Simulation summary

DFT-PBEsol run on MgGeN2 (magnesium germanium nitride) (space group No. 166) (remark: doubtful: the gap is so narrow that the bands may be inverted) finished: hole mass (harmonic mean over directions) = 0.979 m_e
optB86b-vdW run on RbKZn2P2 (space group P-3m1) finished: hole mass (harmonic mean over directions) = 0.179 m_e
r2SCAN+D3(BJ) run on Ir4Se3SF4 (space group R3m) finished: hole mass (harmonic mean over directions) = 0.856 m_e, highest zone-centre vibration of the computed cell = 425.9 cm⁻¹, energy of mixing from IrSF and IrSeF in the R3m structure = 0.129 meV/atom
TASK run on KAuTe2 (space group No. 127) finished: hole mass (harmonic mean over directions) = 1.149 m_e
DFT-PBEsol run on ScIn4N5 (space group I-4m2) (remark: doubtful: the gap is so narrow that the bands may be inverted) finished: hole mass (harmonic mean over directions) = 0.550 m_e
SCAN run on GaB2N2P (space group I-4m2) finished: hole mass (harmonic mean over directions) = 0.350 m_e
DFT (r2SCAN) run on LuInB2O6 (space group R-3) finished: hole mass (harmonic mean over directions) = 1.520 m_e, shear modulus (Hill average) = 72.73 GPa, Young's modulus (Hill average) = 190.3 GPa, highest zone-centre vibration of the computed cell = 1227 cm⁻¹, energy of mixing from LuBO3 and InBO3 in the R-3c structure = -0.252 meV/atom, Poisson's ratio (Hill average) = 0.308
DFT-PBEsol run on BeCd3Te2Se2 (space group Cmm2) finished: hole mass (harmonic mean over directions) = 0.548 m_e, shear modulus (Hill average) = 18.90 GPa, Young's modulus (Hill average) = 50.41 GPa, highest zone-centre vibration of the computed cell = 420.9 cm⁻¹, energy of mixing from BeCd3Se4 and BeCd3Te4 in the P-43m structure = 16.39 meV/atom, Poisson's ratio (Hill average) = 0.334
TPSS run on Hg3PbS4 (space group No. 215) finished: hole mass (harmonic mean over directions) = 1.454 m_e
GLLB-SC run on PbSiS4 (space group No. 82) finished: hole mass (harmonic mean over directions) = 0.827 m_e
DFT-PBEsol run on KSnSeS2 (space group No. 1) finished: hole mass (harmonic mean over directions) = 1.585 m_e, shear modulus (Hill average) = 7.65 GPa, Young's modulus (Hill average) = 20.10 GPa, highest zone-centre vibration of the computed cell = 445.0 cm⁻¹, energy of mixing from KSnS3 and KSnSe3 in the P-1 structure = 8.890 meV/atom, Poisson's ratio (Hill average) = 0.315
HLE17 run on MgAl2GeN4 (space group No. 82) (remark: doubtful) finished: hole mass (harmonic mean over directions) = 1.736 m_e
HISS run on Au2CuVTe4 (space group P-42m) finished: hole mass (harmonic mean over directions) = 0.316 m_e, shear modulus (Hill average) = 15.49 GPa, Young's modulus (Hill average) = 39.37 GPa, elastic constant C11 = 52.57 GPa, elastic constant C12 = 18.60 GPa, elastic constant C13 = 17.06 GPa
DFT-PBEsol run on Ba3MgCd2O6 (space group No. 5) (remark: doubtful) finished: hole mass (harmonic mean over directions) = 4.892 m_e
DFT-PBEsol run on Pb2LaNbO6 (space group No. 87) finished: hole mass (harmonic mean over directions) = 0.645 m_e
HLE16 run on LuSc3O6 (space group No. 146) (remark: doubtful) finished: hole mass (harmonic mean over directions) = 2.823 m_e
DFT-PBEsol run on MgLi2SiSSe3 (space group No. 8) (remark: doubtful) finished: hole mass (harmonic mean over directions) = 1.034 m_e
r2SCAN+SOC run on HgMg3S2Te2 (space group No. 156) finished: hole mass (harmonic mean over directions) = 0.236 m_e
DFT-PBEsol run on KLiZnSe2 (space group I-4m2) finished: hole mass (harmonic mean over directions) = 0.866 m_e, shear modulus (Hill average) = 15.97 GPa, Young's modulus (Hill average) = 40.61 GPa, elastic constant C11 = 72.87 GPa, elastic constant C12 = 8.59 GPa
MGGAC run on BeMgSnSiP4 (space group No. 82) finished: hole mass (harmonic mean over directions) = 0.382 m_e
DFT (r2SCAN) run on Cd6Zn2SSe7 (space group No. 156) finished: hole mass (harmonic mean over directions) = 0.339 m_e
SG4 run on Mg5S4Se (space group I4/mmm) finished: hole mass (harmonic mean over directions) = 0.456 m_e
DFT-PBEsol run on Ba2SrAs2 (space group No. 164) (remark: doubtful: the gap is so narrow that the bands may be inverted) finished: hole mass (harmonic mean over directions) = 0.271 m_e
r2SCAN+D3(BJ) run on Pd2Te2IBr3 (space group No. 6) (remark: doubtful: the gap is so narrow that the bands may be inverted) finished: hole mass (harmonic mean over directions) = 0.705 m_e
DFT-PBEsol run on NaBaAlH6 (space group No. 216) finished: hole mass (harmonic mean over directions) = 0.665 m_e, shear modulus (Hill average) = 22.31 GPa, Young's modulus (Hill average) = 54.83 GPa, elastic constant C11 = 64.80 GPa, elastic constant C12 = 18.15 GPa
TASK run on Ag4TiS4 (space group No. 121) finished: hole mass (harmonic mean over directions) = 1.381 m_e
r2SCAN+D3(BJ)-ATM run on Mg2CdZnSe2S2 (space group No. 38) finished: hole mass (harmonic mean over directions) = 0.491 m_e
HLE16 run on Cd3Zn2Se2Te3 (space group No. 44) finished: hole mass (harmonic mean over directions) = 0.407 m_e
AM05 run on AgHg2ScSe3S (space group Cm) (remark: doubtful) finished: hole mass (harmonic mean over directions) = 0.648 m_e
DFT-PBEsol run on Ca4N2BrI (space group No. 166) finished: hole mass (harmonic mean over directions) = 0.587 m_e, shear modulus (Hill average) = 37.71 GPa, Young's modulus (Hill average) = 93.02 GPa, elastic constant C11 = 123.4 GPa, elastic constant C12 = 36.72 GPa
BEEF-vdW run on I2BrF (space group No. 12) (remark: doubtful) finished: hole mass (harmonic mean over directions) = 2.591 m_e
r2SCAN+rVV10 run on CaAgSeCl (space group No. 166) finished: hole mass (harmonic mean over directions) = 0.788 m_e